Calculated properties

At the WC level, IrNi3Ge2Si2 in Pm (+2.4% uniaxial strain along [001]) shows a calculated VBM–CBM gap of 0.00 eV. At the HSE06 hybrid DFT level, the Ni-Pt-Cu compound Ni$_{3}$Pt$_{4}$Cu in P4/mmm (uniaxial strain ε = +2% along [001]) shows a calculated VBM–CBM gap of 0.00 eV.